Simulation summary

Crystal, Space group, Case, Theory, Remark, Result
AgAl4CoRu2, "R-3m, #166", -, PW91, -, electronic DOS in a window of about ±0.2 eV centered on the Fermi energy 0.422 states/eV per atom
Cr3NPd, "Pm-3m, #221", -, r²SCAN, doubtful, electronic DOS in a window of about ±0.2 eV centered on the Fermi energy 1.303 states/eV per atom
Co2FeMnNi4, "Pmm2, #25", uniaxially strained by +1% along [100], GGA-PBEsol, -, electronic DOS in a window of about ±0.2 eV centered on the Fermi energy 0.978 states/eV per atom; spin polarization near the Fermi level -32.05 %; maximum site-projected spin moment 3.120 μ_B
antiperovskite NNi3Zn, -, -, LDA, -, electronic DOS in a window of about ±0.2 eV centered on the Fermi energy 0.610 states/eV per atom
CN4Ta2W3, "Amm2, #38", -, GGA-PBE, -, electronic DOS in a window of about ±0.2 eV centered on the Fermi energy 0.332 states/eV per atom
ordered Ta0.25Nb0.75P, "Pm, #6", -, r²SCAN, -, electronic DOS in a window of about ±0.2 eV centered on the Fermi energy 0.630 states/eV per atom
Ti2CN, Pmmn, +1.6% uniaxial strain along [100], GGA-PBEsol, -, electronic DOS in a window of about ±0.2 eV centered on the Fermi energy 0.286 states/eV per atom; strain energy per atom 3.597 meV atom⁻¹; σ_uniaxial (tensile > 0) 7.631 GPa
MgReS6Sr2, "I4/m, #87", -, GGA-PBE, -, electronic DOS in a window of about ±0.2 eV centered on the Fermi energy 0.443 states/eV per atom; spin polarization near the Fermi level 46.22 %; maximum site-projected spin moment 0.619 μ_B; energy relative to the Fm-3m phase -75.72 meV atom⁻¹
O6RuSr2Zr, "I4/m, #87", uniaxially strained by +1.2% along [100], GGA-PBEsol, -, electronic DOS in a window of about ±0.2 eV centered on the Fermi energy 0.259 states/eV per atom; spin polarization near the Fermi level -94.00 %; maximum site-projected spin moment 1.062 μ_B; strain energy per atom 1.027 meV atom⁻¹; σ_uniaxial (tensile > 0) 2.261 GPa
Na6Sn2Zn, "C2/m, #12", -, GGA-PBEsol, -, electronic DOS in a window of about ±0.2 eV centered on the Fermi energy 0.111 states/eV per atom
CoCu, P63/mmc, +1.6% uniaxial strain along [1-100], GGA-PBE, -, electronic DOS in a window of about ±0.2 eV centered on the Fermi energy 0.992 states/eV per atom; average Fermi velocity 3.200 10⁵ m/s; spin polarization near the Fermi level -65.42 %; maximum site-projected spin moment 1.575 μ_B
CuCo7, P4/mmm, -1.5% biaxial strain in the (001) plane, GGA-PBEsol, -, electronic DOS in a window of about ±0.2 eV centered on the Fermi energy 1.133 states/eV per atom; spin polarization near the Fermi level -71.99 %; maximum site-projected spin moment 1.637 μ_B